Computed values

DFT (PBEsol) gives ZnIn2O4 (zinc indium oxide) (space group #63) a ΔE_f of -1.47 eV/atom. DFT (r2SCAN) gives NbCoGe (niobium cobalt germanide) (space group #62) (+0.75% uniaxial strain along [001]) an electronic density of states near the Fermi level (within about 0.4 eV) of 0.541 states/eV per atom, an energy relative to the unstrained structure of 0.594 meV atom⁻¹ and an applied uniaxial stress (σ > 0 for tension) of 1.891 GPa. PET-OMat-S (machine-learned potential) gives Fe2Pt2PdNi intermetallic (space group #99) a lowest Γ-point phonon frequency excluding acoustic modes (imaginary reported as negative) of 78.69 cm-1. DFT (PBEsol) predicts that 6H-ZnS has a m_e* of 0.17 m_e. As measured, ZnS (phase not stated) has an electron mass of 0.27 m_e. DFT (r2SCAN) gives Zr3Pt2NiSi3 (space group P3m1) (on the lattice of Ti3Pt2NiSi3) a θ_D from elastic constants of 418.8 K. HSE12 gives Co3AgAl4 intermetallic (space group #156) a computed band gap of 0.00 eV. MS2 predicts that Pb (space group #229) (+1% uniaxial strain along [001]) has an electronic density of states near the Fermi level (within about 0.2 eV) of 0.587 states/eV per atom and a ⟨v_F⟩ of 13.36 10⁵ m/s. OFR2 gives CdNi3O4 (cadmium nickel oxide) (space group #223) an electronic density of states near the Fermi level (within about 0.4 eV) of 0.358 states/eV per atom.